Computed values

crystal & system & method & remark & result \\
\hline
amorphous In-Ga-O with In:Ga = 1:2 & In atom (neighbours O at 2.06, 2.11, 2.14, 2.16 and 2.22 Å; nearest metal In at 2.95 Å; 2.22 Å from the defect) at an O vacancy (charge +1; the missing O was bonded to 2 In and 2 Ga; nearest metals Ga at 1.8 Å, In at 2.1 Å, In at 2.2 Å, Ga at 2.5 Å and Ga at 3.8 Å) & r2SCAN meta-GGA & not checked against measurements; a learned potential made the glass; this method's Ga and In couplings were 30 to 70% too small in two measured radicals; the isotropic part lacks core polarization; this form is never the stable one in HSE06 & isotropic ¹¹⁵In hyperfine coupling 101 MHz; principal ¹¹⁵In hyperfine value (smallest in size) 91.0 MHz; principal ¹¹⁵In hyperfine value (middle in size) 92.0 MHz; principal ¹¹⁵In hyperfine value (largest in size) 120 MHz \\
amorphous In-Ga-Zn-O (In:Ga:Zn = 1:1:2) & In atom (bonded to 5 O at 2.08 to 2.16 Å), non-defective cell, melt-quench realization 3 & LAK on r2SCAN geometries & such values missed their lab check, which had only other elements; a learned potential made the glass & quadrupole coupling C_Q of ¹¹⁵In 107 MHz \\